Calculated properties

When a configurationally random alloy of NbAsP (P fraction 0.767) (I41md, tetragonal) is calculated with r²SCAN, the avg. NN spacing (Nb–As) is 2.60 Å and the avg. NN spacing (Nb–P) is 2.55 Å. When a neutral missing Sc atom in Pd12Sc3Sn (P4/mmm, tetragonal) (under Sc-rich growth conditions, 1a site at x = 0, y = 0, z = 0) is calculated with r²SCAN, the defect formation energy is 4.9 eV.